First-principles data

We ran DFT (r2SCAN) on AuAgPd16 (C2/m, #12) and found that its calculated E_gap is 0.00 eV.
We ran hybrid DFT (HSE06) on the (110) surface of Mg2ZnN2 (I4/mmm) (8.8 Å film) and found that its valence band maximum below the vacuum level is 4.87 eV.
When a Lu_{Zr} center in magnesium hexafluorozirconate (MgZrF6) (Fm-3m, #225) (1 in every 4 substituted) is calculated with mBEEF, the net magnetic moment of the simulation cell (spin only) is 1 Bohr magnetons and the largest atomic spin magnetic moment is 0.103 Bohr magnetons.
We ran DFT (PBEsol) on a neutral Y vacancy in Y2Ni4ZnAs3 (P-4m2) (30-atom cell) and found that its electronic DOS in a window of about ±0.4 eV centered on the Fermi energy is 0.595 states/eV per atom.
When Li2TlAsI6 (R-3) is calculated with PET-MAD-S 1.6 (machine-learned potential), the Hill shear modulus is 10.10 GPa, the Hill-averaged Young's modulus is 24.14 GPa, the C11 is 28.98 GPa, the C12 is 7.68 GPa, the C13 is 4.36 GPa and the C33 is 28.12 GPa.
We ran r²SCAN+rVV10 on Ni substituting for Ru (next to 2 Mo, 5 Ru, 2 Ta and 4 W) in Ta2W2MoRu5 (P2/m) (1 in 15) and found that its electronic DOS in a window of about ±0.4 eV centered on the Fermi energy is 0.602 states/eV per atom.
We ran hybrid DFT (HSE06) on the (11-20) Al3InP3Sb surface (R3m, #160) (6.1-Å-thick slab) and found that its calculated minimum direct energy gap is 0.761 eV.
When the (11-20) SnZnNb4C2 surface (P-6m2, #187) (6.3-Å-thick slab) is calculated with DFT (r2SCAN), the calculated E_gap is 0.00 eV.
We ran hybrid DFT (HSE06) on Al substituting for Zn (site 1 of 2) in MgBeZn2Te4 (P3m1) (1 in 8) and found that its calculated max. energy gap near E_F is 2.117 eV and its calculated highest occupied to lowest unoccupied eigenvalue gap is 0.000 eV.
We ran DFT (PBEsol) on the (100) surface of Ca2AsH (P4/nmm) (10.9 Å film) and found that its calculated minimum direct energy gap is 1.329 eV.
When the (100) AlIn4N5 surface (I-4m2, #119) (6.9-Å-thick slab) is calculated with PBEsol+D3(BJ) (remark: doubtful: the cells may differ in a second way, such as a distortion that only some of them made, so their differences needn't come from the stated change), the electron affinity (EA) is 4.65 eV.
When RhPd4 (R-3m) is calculated with DFT (PBEsol), the C33 is 354.1 GPa, the C44 is 65.52 GPa, the Poisson's ratio (Voigt–Reuss–Hill average) is 0.352, the longitudinal wave velocity of the polycrystalline aggregate is 5.088 km s⁻¹, the shear sound speed (polycrystalline) is 2.429 km s⁻¹ and the θ_D from the mean sound velocity is 334.9 K.
We ran r²SCAN+SOC on the (110) InNbTi2 surface (P4/mmm, #123) (4.7-Å-thick slab) and found that its electron work function is 4.47 eV.
When Mo2TiSi3Ge3 (C2, #5) is calculated with PET-OMat-S (machine-learned potential), the formation energy from the elements is -0.33 eV per atom.
When a neutral As_{Ni} center in NiNb4As (P4/mcc, #124) (24-atom supercell, elemental reference states) is calculated with hybrid DFT (HSE06) (remark: doubtful: it includes the strain energy of another functional's geometry), the formation energy is -1.72 eV.
We ran r²SCAN+D3(BJ) on Sn2VTaSe8 (P-1, #2) and found that its theoretical density is 6.236 g/cm³, its average distance from each atom to its closest neighbor is 2.590 Å, its unit-cell edge length a is 7.109 Å, its unit-cell parameter b is 7.143 Å, its unit-cell parameter c is 7.335 Å and its Ta–neighbour distance averaged over the 6 closest atoms is 2.592 Å.
When A15 Nb3Sn (Pm-3n) is calculated with DFT-LDA, the electronic DOS in a window of about ±0.4 eV centered on the Fermi energy is 1.201 states/eV per atom.
When the (100) surface of SrPdZnGe2 (I-4m2) (6.4 Å film) is calculated with hybrid DFT (HSE06) (remark: doubtful: it includes the strain energy of another functional's geometry), the surface energy σ is 0.99 J/m².
We ran rev-vdW-DF2 on a 2D form of CdCl2-type cadmium bromide (N = 5 layers) and found that its electron affinity (EA) is 4.63 eV.
We ran DFT (PBEsol) on Na2MgZrSe4 (P2/m) and found that its formation energy from the elements is -1.28 eV per atom.
When LiNa4SbO5 (Cm, #8) is calculated with r²SCAN50, the calculated E_gap is 6.78 eV.
When a (110) thin film of BiSnGa (around 12 angstroms thick, outermost gallium swapped out for indium) is calculated with DFT (PBEsol), the average distance from each atom to its closest neighbor is 3.065 Å, the z_max − z_min of the atomic positions is 10.10 Å and the d_NN between a substituted site and the rest of the film is 3.185 Å.
We ran r²SCAN+D3(BJ)+SOC on a neutral Vac_{Zr} center (14-fold site) in GaZr3O (Cmcm, #63) (30 atoms per supercell) and found that its electronic DOS in a window of about ±0.4 eV centered on the Fermi energy is 0.520 states/eV per atom.
We ran DFT (PBEsol) on Au3Ag9Pd2Mg2 (Amm2, #38) and found that its mean atomic volume is 16.4 Å^3/atom.
When a neutral Vac_{Au} center in AuLaBaTe3 (Cmcm, #63) (36-atom supercell, elemental reference states) is calculated with r²SCAN+D3(BJ), the formation energy is 0.85 eV.
When Sb2AsTeSe (C2/m, #12) is calculated with r²SCAN+D3(BJ), the Te–neighbour distance averaged over the 3 closest atoms is 3.011 Å and the Se–neighbour distance averaged over the 3 closest atoms is 2.776 Å.
When a B_{C} center (6-fold site) in CsC (Pnma, #62) (1 in every 16 substituted) is calculated with r²SCAN+D3(BJ)-ATM, the net magnetic moment of the simulation cell (spin only) is 1 Bohr magnetons and the largest atomic spin magnetic moment is 0.172 Bohr magnetons.
When a neutral Vac_{Ga} center (site 4 of 7) in AlGa7Se6S2 (P3m1, #156) (48 atoms per supercell) is calculated with rVV10, the calculated highest occupied to lowest unoccupied eigenvalue gap is 0.000 eV.
When an As_{S} center (site 1 of 3) in Sn2HfS6 (P-3m1, #164) (1 in every 24 substituted) is calculated with BEEF-vdW, the energy of substitution is 1.88 eV.
When ZrBi2SrO6 (R3, #146) is calculated with DFT (PBEsol), the calculated max. energy gap near E_F is 3.082 eV and the calculated highest occupied to lowest unoccupied eigenvalue gap is 3.082 eV.
When the (100) GaPt2Zr2 surface (C2/c, #15) (8.8-Å-thick slab) is calculated with DFT-LDA, the electronic DOS in a window of about ±0.2 eV centered on the Fermi energy is 0.735 states/eV per atom.
When a B_{C} center in ZrMn2CSi (Cmcm, #63) (1 in every 6 substituted) is calculated with DFT (PBEsol), the electronic DOS in a window of about ±0.4 eV centered on the Fermi energy is 0.706 states/eV per atom, the spin polarization P close to the Fermi level is -0.99 %, the net magnetic moment of the simulation cell (spin only) is 10.99 Bohr magnetons and the largest atomic spin magnetic moment is 0.921 Bohr magnetons.